Computed values

tetragonal Li₂TlI₃ (lithium thallium iodide) (space group P-4m2) / HISS / electron band mass 0.45 m_0
hexagonal BiCa₃Na₃Sb₂ (space group P-62m) / DFT-HSE06 / electron band mass 0.13 m_0